First-principles data

Substitutional Pt on the Pd site (PtPd) in tetragonal PdAuIn2 in P4/mmm (site fraction 1/8) was studied in PBEsol, where its mean density of states in a window of roughly ±0.4 eV centred on EF equals 0.272 states/eV per atom. Substitutional Sc on the Fe site (ScFe) in tetragonal FeSi2 in P4/mmm (site fraction 1/8) was studied in PBEsol, where its mean density of states in a window of roughly ±0.4 eV centred on EF equals 0.493 states/eV per atom, its spin polarization P close to the Fermi level equals 11.14 %, its net spin magnetic moment per cell equals 2.175 μB and its maximum site-projected spin moment equals 0.370 μB. Within EV93, monoclinic Ta2NbCoWMo4 in Cm is found to have a mean density of states in a window of roughly ±0.4 eV centred on EF of 0.661 states/eV per atom, a spin polarization P close to the Fermi level of 12.38 % and a maximum site-projected spin moment of 1.430 μB. Within HSE06, substitutional Ti on the Ta site (TiTa) in tetragonal TaNb4 in I4/m (site fraction 1/5) is found to have a mean density of states in a window of roughly ±0.4 eV centred on EF of 1.158 states/eV per atom. AgGa6Sn in P4/mmm was studied in r²SCAN, where its mean density of states in a window of roughly ±0.4 eV centred on EF equals 0.373 states/eV per atom. Within LDA, a neutral Sn-on-W antisite (next to 1 S and 5 Se) in W3SnS4Se4 in Pm (24-atom cell) is found to have a mean density of states in a window of roughly ±0.4 eV centred on EF of 0.417 states/eV per atom. Within PBEsol, Co substituting for Pd in WPd12 in Im-3 (1 in 24) is found to have a mean density of states in a window of roughly ±0.4 eV centred on EF of 1.067 states/eV per atom, a spin polarization P close to the Fermi level of -10.88 %, a net spin magnetic moment per cell of 2.641 μB and a maximum site-projected spin moment of 1.955 μB. monoclinic TaV2Rh3Ni6 in C2/m was studied in MGGAC, where its mean density of states in a window of roughly ±0.4 eV centred on EF equals 0.828 states/eV per atom. hexagonal Mo2Rh3Co3 in P-6m2 was studied in r2SCAN+rVV10, where its mean density of states in a window of roughly ±0.4 eV centred on EF equals 0.667 states/eV per atom, its spin polarization P close to the Fermi level equals -1.02 % and its maximum site-projected spin moment equals 1.428 μB. Substitutional P on the C site (PC) in cubic Ti2C (x_P = 12.5%) was studied in PBEsol, where its mean density of states in a window of roughly ±0.4 eV centred on EF equals 0.614 states/eV per atom. Within HSE06, substitutional N on the B site (NB) in AlB2-type MoB2 (site fraction 1/16) is found to have a mean density of states in a window of roughly ±0.4 eV centred on EF of 0.261 states/eV per atom. tetragonal Ca2ZnGa7 in P-4m2 was studied in LDA, where its mean density of states in a window of roughly ±0.4 eV centred on EF equals 0.243 states/eV per atom. A neutral Si interstitial in Mg2IrSi2 in P4/mbm (40-atom cell) was studied in HSE06, where its mean density of states in a window of roughly ±0.4 eV centred on EF equals 0.139 states/eV per atom. Within HSE06, substitutional Ga on the Al site (GaAl) (7-fold site) in orthorhombic SrZn2Al5 in Immm (site fraction 1/20) is found to have a mean density of states in a window of roughly ±0.4 eV centred on EF of 0.214 states/eV per atom. Within LDA, hexagonal Ti3Co2Cu3 in P-62m is found to have a mean density of states in a window of roughly ±0.4 eV centred on EF of 0.733 states/eV per atom. Substitutional Fe on the Al site (FeAl) (9-fold site) in trigonal CoAgAl3 in P3m1 (site fraction 1/27) was studied in r²SCAN, where its mean density of states in a window of roughly ±0.4 eV centred on EF equals 0.300 states/eV per atom, its spin polarization P close to the Fermi level equals -3.14 %, its net spin magnetic moment per cell equals 4.066 μB and its maximum site-projected spin moment equals 3.136 μB. Within r²SCAN, a neutral Ta vacancy (14-fold site) in a sheet of Ta2Se (54-atom cell) is found to have a mean density of states in a window of roughly ±0.4 eV centred on EF of 0.540 states/eV per atom. Within rev-vdW-DF2, substitutional Li on the Zn site (LiZn) in trigonal BaZn2Bi2 in P-3m1 (site fraction 1/12) is found to have a mean density of states in a window of roughly ±0.4 eV centred on EF of 0.224 states/eV per atom. Within optPBE-vdW, neutral In on the La site (InLa) in tetragonal LaInO in P4/nmm (24-atom host supercell) is found to have a mean density of states in a window of roughly ±0.4 eV centred on EF of 0.396 states/eV per atom. Substitutional Mo on the Al site (MoAl) in Zr3AlC2 MAX phase (site fraction 1/6) was studied in r2SCAN+SOC, where its mean density of states in a window of roughly ±0.4 eV centred on EF equals 0.326 states/eV per atom. Within PBEsol, CaCuF5 in C2/c (remark: not the ground state; doubtful: the moment doesn't fit the electron count, so bands are partly filled on this k-mesh) is found to have a mean density of states in a window of roughly ±0.4 eV centred on EF of 0.294 states/eV per atom, a spin polarization P close to the Fermi level of 51.27 % and a maximum site-projected spin moment of 0.697 μB. The neutral Ba vacancy (VBa) in tetragonal Ba2CaMg3 in P4/mmm (24-atom host supercell) was studied in HISS, where its mean density of states in a window of roughly ±0.4 eV centred on EF equals 0.828 states/eV per atom. Within HSE06, substitutional Mg on the Ag site (MgAg) (site 2 of 4) in trigonal Ag4Cu5 in P3m1 (x_Mg = 25%) is found to have a mean density of states in a window of roughly ±0.4 eV centred on EF of 0.240 states/eV per atom. Within PBEsol, the neutral La vacancy (VLa) (next to 1 Ge, 2 S and 3 Te) in rhombohedral La8GeTe4S3 in R-3m (32-atom host supercell) is found to have a mean density of states in a window of roughly ±0.4 eV centred on EF of 0.447 states/eV per atom. Sr2PdNi3Sn4 in P-4m2 was studied in optB88-vdW, where its mean density of states in a window of roughly ±0.4 eV centred on EF equals 0.623 states/eV per atom. Hf substituting for Ti in TiV5 in C2/m (1 in 4) was studied in HSE06, where its mean density of states in a window of roughly ±0.4 eV centred on EF equals 0.907 states/eV per atom. The neutral Se vacancy (VSe) (next to 2 Mo and 1 Nb) in a sheet of NbMoSe4 (36-atom host supercell) was studied in rMS-RPBEl, where its mean density of states in a window of roughly ±0.4 eV centred on EF equals 0.454 states/eV per atom. Within HSE06, tetragonal NbVRu2 in P4/mmm is found to have a mean density of states in a window of roughly ±0.4 eV centred on EF of 0.610 states/eV per atom. Within HSE06, La4SbAs2Te in P2/m is found to have a mean density of states in a window of roughly ±0.4 eV centred on EF of 0.260 states/eV per atom. Within r²SCAN, substitutional Co on the Cu site (CoCu) in orthorhombic BaCu2Ga5 in Immm (site fraction 1/8) is found to have a mean density of states in a window of roughly ±0.4 eV centred on EF of 0.323 states/eV per atom. A neutral Hf interstitial in HfSeTe in C2/m (36-atom cell) was studied in r2SCAN+D3(BJ), where its mean density of states in a window of roughly ±0.4 eV centred on EF equals 0.313 states/eV per atom. Within LDA, substitutional Pd on the Zr site (PdZr) in trigonal ZrB2 in P-3m1 (site fraction 1/18) is found to have a mean density of states in a window of roughly ±0.4 eV centred on EF of 0.169 states/eV per atom.